Computed values

one B atom on free-standing monolayer h-BN with a four-atom hole (one N and its three neighbours) by r2SCAN+rVV10 (remark: barely checked against measurements) => binding energy (at its deepest site, against the free atom, positive if bound) 11.35 eV, energy relative to an adatom on the pristine sheet (at its deepest site) -10.72 eV
InGaZnO4 (space group P2/m), Al on Zn's site next to a vacancy of In, with its cations ordered, on the In site with 6 O neighbours at a mean 2.19 Å, net spin 1 μB at charge +1 and 2 μB at charge 0, in a metastable form at charge +1 by HSE (remark: the same atoms are lower as another defect; may be a broken-symmetry spin state; one charge is never the lowest (negative U); the spin is unsure; from an extrapolated curve; such values missed their lab check) => relaxation energy (charge +1, from the geometry of charge 0) 1.13 eV, Huang Rhys factor (charge +1, from the geometry of charge 0) 37
amorphous In-Ga-Zn oxide (In:Ga:Zn = 10:1:1), O atom (neighbours In at 2.06 Å (which has 5 O), In at 2.10 Å (5 O), In at 2.17 Å (5 O); 2.54 Å from the defect) at an O vacancy (charge 0; the missing O was bonded to 3 In and 1 Ga; nearest metals Ga at 1.5 Å, In at 2.2 Å, In at 2.2 Å, In at 2.8 Å and In at 3.6 Å), 1 eV broadening, energy scale calibrated to ZnO's measured peak by r2SCAN with half a core hole (remark: not checked against measurements; a learned potential made the glass; the structure isn't a minimum in HSE06; includes a lasting rearrangement of the glass) => peak cross-section of the O K-edge absorption (1st of 3 peaks) 0.86 Mb, peak cross-section of the O K-edge absorption (2nd of 3 peaks) 0.79 Mb, peak cross-section of the O K-edge absorption (3rd of 3 peaks) 0.78 Mb
rhombohedral BaTiO3, Ru_Ba by DD-RSH-CAM (remark: a further charge may be stable; the carriers may be the host's own; a charge may not be stable) => lowest stable charge -3 e
short-circuited TiN(111)/ZrO2(001)/TiN(111) capacitor with a polar Pca2_1 film and Ti-terminated electrodes, 10 cation planes thick, rock-salt TiN strained to fit the film, abrupt single-domain model, polarization counted from cubic fluorite by LDA on r2SCAN+rVV10 geometries (remark: the same calculation in r2SCAN+rVV10 missed its lab check; a band edge is near the Fermi level in r2SCAN+rVV10, so carriers may spill into the film; electrons in the film probably pin an interface's barrier; includes any change in the interface's bonding) => change in the electron barrier on polarization switching (pointing away from the electrode minus toward it) 0.53 eV
BAs (space group F-43m), interstitial lithium at the 90° Shockley partial with an boron core, Burgers vector 1/6⟨112⟩, line along ⟨110⟩, glide plane (111), core structure: glide set, with the double-period reconstruction, one defect per 13.5 Å of line by r²SCAN (remark: this method missed its lab check in Si; includes the potential of a charged line, which depends on the cell) => binding energy to the dislocation (positive if they attract, Fermi level 0.11 eV above the valence band) 1.02 eV, binding energy to the dislocation (positive if they attract, Fermi level 0.54 eV above the valence band) 1.02 eV
reaction AlH(CH3)2* → AlH(CH3)* + CH3* on Al/Ni-terminated NiAl(110) precovered with 3.0 (EtCp) per nm², 1.64 nm² cell by harmonic transition-state theory on optB88-vdW//rev-vdW-DF2 (remark: the same calculation in rev-vdW-DF2 missed its lab check on clean surfaces' barriers; the saddle has no imaginary mode on a rigid slab; any barrier to entering the layer is left out) => log10 of the reaction probability per collision from the gas (300 °C, if the layer doesn't block it) -0.8
Si-C bond cleavage in aqueous solution at the corner SiH-CH2 site of the otherwise H-capped Si4(CH2)6 cage (model cluster for SiC) by OH⁻, 3 further explicit waters, etchant at 1 mol/L, direct path with no adduct by ωB97M-V/SMD//B3LYP-D4 (remark: this method missed its lab check; the change with temperature is unreliable) => Gibbs energy barrier at 80 °C (largest rise from the reactants or any minimum reached first) 139.9 kJ/mol, log10 of the Eyring rate per bond in s⁻¹ (80 °C, 1 mol/L of etchant) -7.8
O–O-preserving pathway for W–N cleavage by H2O2(aq) in a WO2(OH)-NHWO2OH cluster representing the oxidized surface of tungsten nitride, 3 further explicit waters, etchant at 1 mol/L, a path on which the metal first binds the new group by LC-ωPBE-D3(BJ)/SMD//B3LYP-D4 (remark: this method missed its lab check; includes the metal's uptake of water; the metal may hold too few waters; forms with a further bridge, which can be much lower, were left out) => Gibbs energy of the reactant complex relative to the separated reactants (25 °C) -44.1 kJ/mol, Gibbs energy of the first transition state relative to the separated reactants (W-O forms, 25 °C) -40.3 kJ/mol, Gibbs energy of the intermediate relative to the separated reactants (with the bond whole and a new group other than water on the metal, 25 °C) -48.0 kJ/mol, Gibbs energy of the second transition state relative to the separated reactants (W-N breaks, 25 °C) -16.6 kJ/mol, Gibbs energy of the product complex relative to the separated reactants (25 °C) -125.4 kJ/mol
cubic GaAs, Sn_Ga-N_As pair, charge 0, spin 1/2, about C3v symmetry, nucleus: Ga with 4 As at 2.46 Å, 10.39 Å from the atom with the most spin, mean of 3 alike by HSE (remark: the isotropic part lacks core polarization) => principal ⁶⁹Ga hyperfine value (smallest in size) 35.7 MHz, principal ⁶⁹Ga hyperfine value (middle in size) 36.1 MHz, principal ⁶⁹Ga hyperfine value (largest in size) 39.6 MHz
aminated monoclinic HfO2(001), with 3.8 bridging NH2 and 3.8 bridging OH per nm², band of the N-H stretch of NH bonded to two Hf and Mo (one mode per cell) at the reacting site after the step N-H* + MoO2Cl2 → N-MoO2Cl* + HCl, 1.1 nm² cell by GGA-PBEsol (remark: not checked against measurements; the product may have lower forms) => infrared intensity (per cell, field normal to the surface) 1.1 km/mol
perovskite (SrZrO3)_8 cell with In occupying 1 and Ta occupying 1 of the Zr positions, lowest arrangement found, stress-free, space group P-1, pseudocubic axes a ≤ b ≤ c by DFT-LDA (remark: not checked against measurements) => lattice constant a 4.034 Å, lattice constant b 4.047 Å, lattice constant c 4.058 Å, volume per formula unit 66.25 Å³, mean bond angle at the anions that join octahedra 154.5 degrees, largest deviation of a cell angle from 90° 0.6 degrees
alpha-quartz GeO2 (space group P3121), Hf_Ge-F_O pair, charge 0, spin 1/2, about C1 symmetry, nucleus: Hf with 3 O at 1.90 to 1.93 Å and 1 F at 1.97 Å, part of the defect, 3.17 Å from the atom with the most spin by r2SCAN on HSE06 geometries (remark: this charge is never the stable one; the isotropic part lacks core polarization) => isotropic ¹⁷⁷Hf hyperfine coupling a 41.9 MHz, axial ¹⁷⁷Hf hyperfine coupling b (A∥ = a + 2b) 4.93 MHz
diamond-cubic Ge (space group Fd-3m), Co on Ge's site, at the measured lattice, charge 0, spin 1/2, about C3v symmetry, nucleus: Ge with 4 Ge at 2.44 to 2.45 Å, 6.17 Å from the atom with the most spin, mean of 3 alike by r2SCAN on HSE06 geometries (remark: may be spin-contaminated) => net spin on the atom (in its Voronoi cell) 0.011 electrons
amorphous Ga2O3, O atom (bonded to 3 Ga; 3.40 Å from the defect) at an O vacancy (charge 0; the missing O was bonded to 2 Ga; nearest metals Ga at 1.4 Å, Ga at 1.6 Å, Ga at 2.7 Å, Ga at 3.6 Å and Ga at 3.6 Å) by HSE06 on r2SCAN geometries (remark: such values missed their lab check; a learned potential made the glass) => quadrupole coupling C_Q of ¹⁷O 5.69 MHz
CaF2 (space group Fm-3m), Nb on Ca's site by r2SCAN with HSE06 band edges => highest stable charge 3 e, lowest stable charge -1 e